Within HSE06, Cd on Zr's site in monoclinic ZrO2 in P21/c (remark: the host's gap may be too narrow) is found to have a transition level above valence band (0/-2) of 1.29 eV and a transition level below conduction band (0/-2) of 3.98 eV.
An As interstitial defect in 4H-carborundum was studied in HSE06 (remark: a lower state may be missing; the guest may have taken a host atom's site; the host's gap may be too narrow; this method missed its lab check), where its transition level above valence band (+2/+1) equals 1.36 eV, its transition level below conduction band (+2/+1) equals 1.78 eV, its transition level above valence band (+1/0) equals 1.84 eV, its transition level below conduction band (+1/0) equals 1.30 eV, its transition level above valence band (0/-1) equals 2.72 eV and its transition level below conduction band (0/-1) equals 0.42 eV.